Computed values

According to transition-state theory on r2SCAN+rVV10, a single Cu adatom on Cu(111) with In in a quarter of its top layer (remark: not checked against measurements; the added element's arrangement is assumed; the prefactor is assumed, and may be tenfold off) has a single-path rate of place exchange between adatom and surface atom at 25 °C of 0.0090 s⁻¹, a single-path rate of place exchange between adatom and surface atom at 100 °C of 7.4 s⁻¹, a single-path rate of place exchange between adatom and surface atom at 250 °C of 16000 s⁻¹ and a single-path rate of place exchange between adatom and surface atom at 400 °C of 1.1e+06 s⁻¹.
According to transition-state theory on r2SCAN+rVV10 with RPBE's prefactor, an isolated Ru adatom on Co(0001) whose top layer contains Zn at a fraction of 1/4 (remark: not checked against measurements; the added element's arrangement is assumed; the prefactor is assumed, and may be tenfold off) has a single-path rate of place exchange between adatom and surface atom at 25 °C of 5.8e-13 s⁻¹, a single-path rate of place exchange between adatom and surface atom at 100 °C of 4.9e-08 s⁻¹, a single-path rate of place exchange between adatom and surface atom at 250 °C of 0.020 s⁻¹ and a single-path rate of place exchange between adatom and surface atom at 400 °C of 27 s⁻¹.